We ran r2SCAN+rVV10 on CaHf2SnS6 [Pmc21] and found that its modulus of rigidity is 24 GPa and its Young modulus is 61 GPa. When triclinic Ni₃IrAs₄Se₄ [P1] is calculated with r²SCAN, the modulus of rigidity is 66 GPa and the Young modulus is 164 GPa. We ran GGA-PBEsol on Zr5In4 [I4/mmm] and found that its modulus of rigidity is 35 GPa and its Young modulus is 93 GPa. When trigonal Th₂CuAl₂Si₃ [P3m1] is calculated with r²SCAN, the modulus of rigidity is 61 GPa and the Young modulus is 153 GPa. When triclinic NiFeTi₂O₆ [P1] is calculated with r2SCAN+U, the modulus of rigidity is 79 GPa and the Young modulus is 207 GPa. We ran r²SCAN on RuIn2Sn [P42/mnm] and found that its modulus of rigidity is 46 GPa and its Young modulus is 118 GPa. When AgSi2P3 [Cc] is calculated with r²SCAN, the modulus of rigidity is 48 GPa and the Young modulus is 123 GPa. When monoclinic Li₂Sc₂W₃TeO₁₆ [P2] is calculated with r²SCAN, the modulus of rigidity is 56 GPa and the Young modulus is 146 GPa. We ran r2SCAN+rVV10 on trigonal KBa₄C₁₂H₈ [P3̄m1] and found that its modulus of rigidity is 45 GPa and its Young modulus is 109 GPa. When cubic Li₂MgF₄ [Fd3̄m] is calculated with r2SCAN+rVV10, the modulus of rigidity is 27.6 GPa and the Young modulus is 73.7 GPa. We ran r²SCAN on hexagonal Al₅C₃N [P6₃mc] and found that its modulus of rigidity is 124 GPa and its Young modulus is 300 GPa. When rhombohedral K₂Ti(OH)₆ [R3̄] is calculated with r2SCAN+rVV10, the modulus of rigidity is 22 GPa and the Young modulus is 57 GPa. When orthorhombic CaNi₄Ga [Cmmm] is calculated with r²SCAN, the modulus of rigidity is 66 GPa and the Young modulus is 171 GPa. When triclinic Dy₁₁Y₅O₂₄ [P1] is calculated with r²SCAN, the modulus of rigidity is 67 GPa and the Young modulus is 176 GPa. We ran r²SCAN on MgBAsO5 [P21/c] and found that its modulus of rigidity is 118 GPa and its Young modulus is 292 GPa. When monoclinic RhPd₆Ag₇Zn₆ [Cm] is calculated with r²SCAN, the modulus of rigidity is 42 GPa and the Young modulus is 114 GPa. When rhombohedral ZnAl₄ [R3̄m] is calculated with r²SCAN, the modulus of rigidity is 39 GPa and the Young modulus is 102 GPa. When orthorhombic CsRbBa₃IrTa₃O₁₃ [Amm2] is calculated with r2SCAN+rVV10, the modulus of rigidity is 60 GPa and the Young modulus is 154 GPa. When CaBe(PO4)(OH) [P21/c] is calculated with r²SCAN, the modulus of rigidity is 57 GPa and the Young modulus is 143 GPa. When rhombohedral Li₁₇Zr₉N₁₇ [R3m] is calculated with r²SCAN, the modulus of rigidity is 109 GPa and the Young modulus is 258 GPa. When SmTiO2N [P21] is calculated with r²SCAN, the modulus of rigidity is 109 GPa and the Young modulus is 276 GPa. When hexagonal RbTa₃Mo₆Si₁₈N₃₆ [P6̄m2] is calculated with r²SCAN, the modulus of rigidity is 45 GPa and the Young modulus is 113 GPa. We ran r²SCAN on tetragonal CaGdPt₂ [P4/mmm] and found that its modulus of rigidity is 36 GPa and its Young modulus is 95 GPa. When monoclinic AlBO₃ [C2/c] is calculated with r²SCAN, the modulus of rigidity is 191 GPa and the Young modulus is 461 GPa.